Crystal; Symmetry; Case; Theory; Remark; Result
CaSb2S4; P1; neutral S interstitial, 28-atom cell, from the pure elements; PET-MAD-S 1.6 (machine-learned potential); doubtful; defect formation energy 0.68 eV
Ca2 Cu1 Ni3 Si2; P3m1; neutral silicon-site vacancy (next to 3 Cu and 3 Ni), periodic cell with 32 atoms; DFT (PBEsol); -; density of states within about 0.4 eV of the Fermi level 0.543 states/eV per atom
Fe2 Ru4 Si3 Ti3; Imm2; -; DFT (PBEsol); -; bulk modulus 259 GPa
Fe1 Pt4 Zn1; P4/mmm; (110) surface, film 5.8 angstroms in thickness; r2SCAN meta-GGA; -; net moment 0.71 μB/atom
Bi2 Ca1 Pd4; P4₂/mnm; (100) surface, film 4.0 angstroms in thickness; DFT (PBEsol); -; work function 4.32 eV
Pd1 Rb2 S1 Se1; Cmc2₁; (100) surface, film 3.7 angstroms in thickness; MS-PBEl; -; electron affinity 1.81 eV
MnRu2Sn; Fm-3m; (110) surface, 4.3 Å film; DFT (PBEsol); not the ground state; work function 4.55 eV
NaBC; P63/mmc; (11-20) surface, 8.4 Å film; DFT-LDA; doubtful: it includes the strain energy of another functional's geometry; surface energy 1.69 J/m2